Computed values

r²SCAN + Landauer transport gives Cl at the Σ7 (321)[-111] symmetric tilt grain boundary in bcc Mo (interstitial, 5.38 solute atoms per nm²) (remark: this method missed its lab check on pure metals' clean boundaries; the solute changed the boundary's structure; may not be converged) an excess specific resistance relative to the clean boundary of 0.34 fΩ m², an areal resistance of 1.11 fΩ m², an average probability of electron reflection of 56.9 % and a Landauer conductance per unit area of 0.5138 ×10¹⁵ S/m².